{"compound": "Mg3MoP4", "space_group": "Pmn21, #31", "method": "PBEsol", "V/N [Å³/atom]": 23}
{"compound": "lutetium oxyselenide", "space_group": "P-3m1, #164", "method": "MACE-MPA-0+D3(BJ) (machine-learned potential)", "V/N [Å³/atom]": 16}
{"compound": "MgBe3P2N6", "space_group": "P1, #1", "method": "r2SCAN", "V/N [Å³/atom]": 9}
{"compound": "MgLa3O", "space_group": "Pm-3m, #221", "method": "r2SCAN", "V/N [Å³/atom]": 27}
{"compound": "HfSnO4", "space_group": "I41/a", "method": "optB86b-vdW", "V/N [Å³/atom]": 11}
{"compound": "CaLaRhPt", "space_group": "Amm2, #38", "method": "sX-LDA", "V/N [Å³/atom]": 22}
{"compound": "Sc6As2PS3", "space_group": "C2/m", "method": "HSE06", "V/N [Å³/atom]": 19}
{"compound": "TaW4", "space_group": "P-1, #2", "method": "PBEsol", "V/N [Å³/atom]": 16}
{"compound": "RbSrCaO6I", "space_group": "R3, #146", "method": "PBEsol", "V/N [Å³/atom]": 16}
{"compound": "tribarium dinitride", "space_group": "R-3c, #167", "method": "PET-OMAD-S (machine-learned potential)", "V/N [Å³/atom]": 26}
{"compound": "AgAlSeTe", "space_group": "I212121, #24", "method": "PBEsol", "V/N [Å³/atom]": 27}
{"compound": "Mn2Fe2In3Ga", "space_group": "Fmmm", "method": "SevenNet-l3i5 (machine-learned potential)", "remark": "not the ground state; doubtful: it relaxed to a cell whose proportions differ from the given one's by over 8%", "V/N [Å³/atom]": 16}